According to HSE06@PBE, zinc blende silicon carbide(110) (H-terminated 6.2 Å slab) has an EA of 2.34 eV.